PBEsol on HSE06 geometries predicts that palladium substituting for aluminum in AlN (charge -1, spin 1, about Cs symmetry, nucleus: Al with 4 N at 1.81 to 1.90 Å, 3.16 Å from the atom with the most spin, mean of 2 alike) (remark: the isotropic part lacks core polarization) has an isotropic ²⁷Al hyperfine coupling a of 2.47 MHz and an axial ²⁷Al hyperfine coupling b (A∥ = a + 2b) of 0.58 MHz.
HSE gives Rh on Al's site in alpha-Al2O3 (R-3c) (charge -2, spin 1, about C3 symmetry, nucleus: Al with 6 O at 1.91 to 1.93 Å, 2.66 Å from the atom with the most spin) (remark: the isotropic part lacks core polarization) an isotropic ²⁷Al hyperfine coupling a of -2.68 MHz and an axial ²⁷Al hyperfine coupling b (A∥ = a + 2b) of 0.78 MHz.